DFT results

* As3Ga2In (I-4m2, tetragonal): PBEsol (remark: doubtful: the gap is so narrow that the bands may be crossed or inverted) theoretical smallest direct gap 0.033 eV
* AuCuSn2 (Pmma, orthorhombic): PBEsol bulk modulus 90 GPa
* θ-aluminum oxide (C2/m, monoclinic), ε_biax = +1% in the (001) plane: GLLB-SC theoretical smallest direct gap 8.059 eV; vs observed: unstrained Al2O3 (sapphire, R-3c): band gap = 8.86 eV (perpendicular orientation)
* C2SiTi (P3m1, trigonal): RPBE (remark: doubtful) hole mass (harmonic mean over directions) 3.649 m_e
* BaO9Sr2Ti3 (P-3m1, trigonal), ε_biax = +1.5% in the (0001) plane: PBEsol volume 12 Å³ per atom
* FeB-type hafnium monosilicide (Pnma, orthorhombic): PBE (remark: doubtful: it includes the strain energy of another functional's geometry) formation energy -0.8 eV per atom; vs observed: formation enthalpy = -142 kJ/mol (298 K)
* Cd2HgMg2S5 (P3m1, trigonal): PBE density 4.205 g/cm³, mean distance to the nearest neighbour 2.517 Å, lattice constant a 4.152 Å, lattice constant c 33.55 Å, mean distance from the S site to its 4 nearest neighbours 2.535 Å
* CaHf2O6Sn (Amm2, orthorhombic): PBEsol hole mass (harmonic mean over directions) 0.700 m_e